Simulation summary

Compound	System	Functional	Remark	Wall energy (negative if stripes are preferred) [meV/Å]	Wall width (from the steepest gradient between rows) [Å]	Peak polar displacement between the walls as a share of the uniform layer's
uncharged 180° DW in SnS-type SnGeS2 monolayer (top sublayer Ge/S, bottom sublayer Sn/S)	started on a row with a lower metal, two walls per 10 cells	r²SCAN+rVV10	not checked against measurements; the wall may be at a saddle, and functionals differ widely	126.83	3.9	1